First-principles data

DD-r2SCAN predicts that the H_i–F_N complex in GaN (gallium(III) nitride) (most stable geometry for each charge state) (remark: the pair may not be bound; not checked against measurements) has a relaxation volume of the defect with charge +3, electron chemical potential at the VBM of 12.3 Å³, a relaxation volume (charge state +3, electron reservoir at the CBM) of 30.4 Å³, a linear strain dependence of the formation energy under in-plane biaxial tension on (001), defect charge +3, Fermi level pinned at the valence band edge of -322 meV/%, a dE_f/dε for uniaxial stress ∥ [100] (ε > 0 in tension, q = +3, E_F = E_VBM, min. over orientations) of -129 meV/% and a formation energy change per unit tensile strain under [100] uniaxial stress, highest value over orientations, q = +3, E_F at the valence band maximum of -93 meV/%.
a mean-field microkinetic model on optB88-vdW//rev-vdW-DF2 (worse than guessing on published processes) predicts that thermal (plasma-free) ALD of Mo on Mo(110), MoF5 + (CH3)2NNH2 chemistry (doses: 10 Pa for 2 s then 100 Pa for 10 s, with 5 s purges) (remark: this model missed its lab check; no growth of Mo, with solid MoF3 favoured; that may be false, as this functional puts deposition too far uphill) has a net Mo loading per cycle at T = 200 °C of 0.00 atoms/nm², a net Mo loading per cycle at T = 300 °C of 0.00 atoms/nm² and a net Mo loading per cycle at T = 400 °C of 0.00 atoms/nm².